Computed values

Q: What does transition-state theory on HSE06-D3(BJ)//r2SCAN+rVV10 give for HfCl4 adsorbed on a full inhibitor layer of aniline (bound by aniline → C6H6N* + H*; 1.7 per nm²) on clean a-HfO2 surface (1.19 nm² cell, gas at 10 Pa) (remark: not checked against measurements; one patch of a glass that a learned potential made; with estimated vibrations)?
A: The log10 of the equilibrium fractional coverage by the intact molecule, ignoring reactions (250 °C) is 0.0.

Q: What does r2SCAN+rVV10 give for the reaction [C7H6O]* + Ru(tmm)(CO)3 → [C7H6O]Ru(tmm)(CO)2* + CO (Ru(tmm)(CO)3 = tricarbonyl(trimethylenemethane)ruthenium) at a full inhibitor layer of benzaldehyde (bound by benzaldehyde → benzaldehyde*; 2.2 per nm²) on clean TiN (100) facet (1.78 nm² cell) (remark: not checked against measurements; other bonds change too)?
A: The reaction energy (from the separated reactants to the separated products) is 0.88 eV.

Q: What does transition-state theory on r2SCAN+rVV10 give for the reaction [C6H5O]* + Ru(tmm)(CO)3 → [C6H5O]Ru(tmm)(CO)2* + CO (Ru(tmm)(CO)3 = tricarbonyl(trimethylenemethane)ruthenium) at a full inhibitor layer of phenol (bound by phenol + OH* → C6H5O* + H2O; 4.1 per nm²) on amorphous SiO2 with 4.1 OH per 100 Å² of surface (1.45 nm² cell, gas at 10 Pa) (remark: not checked against measurements; from a constrained structure, not a true saddle; one patch of a glass that a learned potential made; the final products' energy is unknown; the slab has a lower form; with estimated vibrations)?
A: The log10 of the net rate per site in s⁻¹, ignoring competing reactions (150 °C) is -49.8, the log10 of the net rate per site in s⁻¹, ignoring competing reactions (250 °C) is -40.6 and the log10 of the net rate per site in s⁻¹, ignoring competing reactions (350 °C) is -34.4.

Task: estimate the r2SCAN+rVV10 result for (cyclopentadienyl)trimethoxohafnium adsorbed on a full inhibitor layer of butanethiol (bound by BuSH → C4H9S* + ½ H2; 6.1 per nm²) on clean Cu(111) (1.48 nm² cell) (remark: not checked against measurements).
Answer: molecular adsorption energy (negative if bound) -0.42 eV

Q: What does transition-state theory on optB88-vdW//r2SCAN+rVV10 give for the reaction SiC2H5Cl2* → SiCH3Cl* + CH2* + Cl* at a full inhibitor layer of dichlorodimethylsilane (bound by SiMe2Cl2 → SiC2H5Cl2* + ½ H2; 2.5 per nm²) on bare Ru(0001) (1.57 nm² cell) (remark: r2SCAN+rVV10 missed its lab check on layers' densities and losses; faster ways of decomposing weren't searched; for a layer that isn't crowded; no saddle was found; other bonds change too; some of the layer's molecules broke further as it was packed; the product can fall back, so it assumes a further step that takes 1 s; the products may lie far above their lowest places; with estimated vibrations)?
A: The log10 of the net rate per site in s⁻¹, ignoring competing reactions (150 °C) is 12.7, the log10 of the net rate per site in s⁻¹, ignoring competing reactions (250 °C) is 10.5, the log10 of the net rate per site in s⁻¹, ignoring competing reactions (350 °C) is 8.8 and the log10 of the net rate per site in s⁻¹, ignoring competing reactions (450 °C) is 7.6.

Task: estimate the transition-state theory on r2SCAN+rVV10 result for tetrakis(dimethylamido)hafnium adsorbed on a full inhibitor layer of diethyl disulfide (bound by Et2S2 → 2 C2H5S*; 2.7 per nm²), less one molecule per cell, on clean W(110) (1.48 nm² cell) (remark: not checked against measurements; with estimated vibrations).
Answer: Arrhenius activation energy of molecular desorption (250 °C) 0.80 eV, log10 of the prefactor of molecular desorption in s⁻¹ (250 °C) 19.1, log10 of the rate constant of molecular desorption in s⁻¹ (150 °C) 9.5, log10 of the rate constant of molecular desorption in s⁻¹ (250 °C) 11.4 and log10 of the rate constant of molecular desorption in s⁻¹ (350 °C) 12.6